According to MACE-MPA-0 (machine-learned potential), RuCoNi in I4mm (remark: without LO-TO splitting) has a highest optical phonon frequency at Γ of 217 cm-1.